Calculated properties

r²SCAN run on LiTa2 (P2_1/m, No. 11), under an applied pressure of 20 GPa finished: density of states within about 0.2 eV of the Fermi level = 0.751 states/eV per atom
r²SCAN run on CuRhTi (C2/c, No. 15), +4.5% equibiaxial strain in (010) finished: density of states within about 0.2 eV of the Fermi level = 0.510 states/eV per atom, energy relative to the unstrained cell = 53.63 meV/atom, mean in-plane stress, positive in tension = 12.79 GPa
r2SCAN+SOC run on LaMoO6Ra2 (Fm-3m, No. 225), -0.5% equibiaxial strain in (001) finished: density of states within about 0.2 eV of the Fermi level = 0.417 states/eV per atom, energy relative to the unstrained cell = 0.751 meV/atom, mean in-plane stress, positive in tension = -1.471 GPa
GGA-PBEsol run on NiSiTa (P-62m, No. 189), with the lattice vectors of ZrNiSi finished: density of states within about 0.2 eV of the Fermi level = 0.843 states/eV per atom
r²SCAN run on C2PV4Zn (P-6m2, No. 187), with the lattice vectors of V4AlC2P finished: density of states within about 0.2 eV of the Fermi level = 0.468 states/eV per atom
LDA run on Au3Cu2Sn (R32, No. 155) finished: density of states within about 0.2 eV of the Fermi level = 0.368 states/eV per atom
optB88-vdW run on AuPt5 (P4/mmm, No. 123) finished: density of states within about 0.2 eV of the Fermi level = 1.542 states/eV per atom
GGA-PBEsol run on Heusler AlNbRu2, ε_[111] = +0.5%, uniaxial finished: density of states within about 0.2 eV of the Fermi level = 0.081 states/eV per atom, energy relative to the unstrained cell = 0.331 meV/atom, uniaxial stress, positive in tension = 1.499 GPa